GaN [P63mc, hexagonal], cleavage fracture on a (10-10) plane decorated with B_Ga substitutional defects, wurtzite phase, B areal density 1.51 nm⁻², i.e. 1 per 4 in-plane primitive cells, no net charge, cleavage between atomic layers separated by 1.84 Å, mixed Ga/N termination on each side by r2SCAN+rVV10 on r2SCAN geometries (remark: not checked against measurements) => change in unrelaxed cleavage energy per B atom with respect to the pristine crystal 0.22 eV, critical stress σ_c for rigid cleavage, estimated at the r²SCAN peak-stress opening 39.4 GPa, peak traction change Δσ_max/σ_max,0 relative to the pure crystal (estimated at the r²SCAN peak opening) 2.3 %